We ran r2SCAN on a Ga atom (neighbours O at 1.79, 1.83, 1.83 and 1.89 Å; nearest metal Ga at 3.08 Å; 3.79 Å from the defect) at interstitial H (charge +1; as a hydroxyl; nearest metals Ga at 2.4 Å, Zn at 2.5 Å, In at 2.7 Å, Ga at 2.8 Å and In at 3.1 Å) in amorphous InGaZnO4 (remark: such values missed their lab check; a learned potential made the glass; the sign means little, as η is near 1) and found that its ⁷¹Ga NMR quadrupolar coupling parameter C_Q is -20.8 MHz and its quadrupole asymmetry parameter η is 0.93.
We ran rev-vdW-DF2 on PH2 adsorbed on Si-terminated PtSi(011) (axes b < a < c) (remark: this method missed its lab check) and found that its reaction energy of formation from gaseous PH3 and gaseous H2 is -1.02 eV.
We ran r2SCAN on nitrogen-doped GaAs (F-43m) with a dopant concentration of 3.4×10²⁰ atoms/cm³ (1.56% of the arsenic replaced) (without spin-orbit coupling, periodic arrangement of neutral dopant atoms, undoped bulk r2SCAN cell dimensions) (remark: not checked against measurements) and found that its v_doped/v_undoped (conduction band velocity, supercell folding corrected, at the filling level for one electron per dopant) is 0.96, its conduction-band spectral weight after unfolding, at the energy one electron per impurity atom would reach is 95 %, its N character of the conduction band at the Fermi level corresponding to one electron per dopant is 2.1 % and its percentage contribution of the replaced atom to the undoped conduction band, at the level it would fill to if each dopant gave one electron is 0.6 %.
When Cl migration by the interstitial mechanism in Mo3Al (Pm-3n) is calculated with PBEsol + harmonic transition-state theory on rescaled r²SCAN geometries and vibrations (remark: not checked against measurements; most of the impurity would be trapped at vacancies, so a measured diffusivity would be lower), the log₁₀[D(100 °C)/(m² s⁻¹)] is -11.1, the log₁₀[D(400 °C)/(m² s⁻¹)] is -9.0, the log₁₀[D(800 °C)/(m² s⁻¹)] is -8.1, the activation energy for diffusion from the Arrhenius slope at 400 °C is 0.35 eV and the log10 of the diffusion pre-exponential factor D_0 (m²/s) at 400 °C is -6.4.